Simulation summary

* CsLiZrF6 (P312): DFT (PBEsol) formation energy from the elements -3.42 eV per atom
* Hg5S2Se3 (Imm2): mBJ computed bandgap 0.23 eV
* tetragonal V2In (I4/mmm), +1.5% uniaxial strain along [001]: HISS volume 15.6 Å3/atom
* IrGa2 (Immm): DFT (PBEsol) DOS within ~0.4 eV of EF 0.412 states/eV per atom, Γ-point frequency of the computational cell's topmost phonon branch 215.8 cm⁻¹
* tetragonal ZrGa2Si (P4/mmm): DFT (PBEsol) K0 109 GPa
* orthorhombic MgSn3Se4 (Cmmm): DFT (PBEsol) (remark: without LO-TO splitting) maximum zone-center phonon frequency (no LO-TO splitting) 191 cm⁻¹
* TiNbAl4 (F-43m), on the lattice of LuNbAl4: MACE-MPA-0 (machine-learned potential) lowest ω_opt(Γ) (< 0 if imaginary) 78.95 cm⁻¹
* tetragonal HfMoNi2Ge4 (P4mm): r²SCAN+rVV10 spin polarisation near the Fermi level -39.26 %, max. atomic spin moment ms 0.384 μB
* Sr2Mg2SiGe (P4mm), -2.25% uniaxial strain along [110]: PET-OMAD-S (machine-learned potential) (remark: without LO-TO splitting) maximum zone-center phonon frequency (no LO-TO splitting) 291 cm⁻¹
* BaSrMg4 (F-43m): DFT (PBEsol) K0 25 GPa
* SnGe9 (Cm): r2SCAN meta-GGA formation energy from the elements 0.02 eV per atom
* tetragonal AgAlSiTe4 (I-4): PET-MAD-S 1.6+D3(BJ) (machine-learned potential) Hill-averaged shear modulus GH 18.19 GPa, aggregate Young's modulus Y (VRH) 46.23 GPa, single-crystal elastic constant C11 47.34 GPa, single-crystal elastic constant C12 23.12 GPa, single-crystal elastic constant C13 28.00 GPa, single-crystal elastic constant C33 50.38 GPa
* rhombohedral NiYScSiO6 (R3): PBEsol+SOC max. atomic spin moment ms 1.535 μB, largest absolute orbital contribution to an atom's magnetic moment 0.135 μB
* tetragonal Ta3WMo2 (P4/mmm): DFT (PBEsol) lowest ω_opt(Γ) (< 0 if imaginary) 70.35 cm⁻¹
* hexagonal WTiRu6 (P-6m2): PET-MAD-S 1.6 (machine-learned potential) (remark: without LO-TO splitting) maximum zone-center phonon frequency (no LO-TO splitting) 251 cm⁻¹
* H-LaBO3 (P21/m): DFT (PBEsol) (remark: without LO-TO splitting) maximum zone-center phonon frequency (no LO-TO splitting) 1256 cm⁻¹
* orthorhombic LuTaO4 (Cmcm): r²SCAN+D3(BJ)-ATM CBM effective mass 0.53 mₑ
* Ti2As (I4/mmm): HSE06 hybrid DFT formation energy from the elements -0.96 eV per atom
* rhombohedral RbK2Cu3AsP (R3m): r2SCAN meta-GGA density 3.917 g cm⁻³, mean NN distance 2.700 Å, a 5.756 Å, c-axis lattice parameter 20.40 Å, mean As–neighbor distance (3 nearest neighbors) 2.341 Å, mean P–neighbor distance (3 nearest neighbors) 2.230 Å
* tetragonal Rh2PdAuNi4Ge4 (I4mm): SCAN DOS within ~0.4 eV of EF 0.308 states/eV per atom
* Ru2GaAl (P4/mmm): r2SCAN meta-GGA formation energy from the elements -0.53 eV per atom
* orthorhombic LaCoAgSi2 (F222): DFT (PBEsol) volume 17.4 Å3/atom
* tetragonal GeSi5 (I-4m2), -2% uniaxial strain along [110]: DFT (PBEsol) volume 20.3 Å3/atom
* monoclinic PdAu (C2/m): DFT (PBEsol) DOS within ~0.2 eV of EF 0.854 states/eV per atom, average Fermi velocity 3.542 10⁵ m/s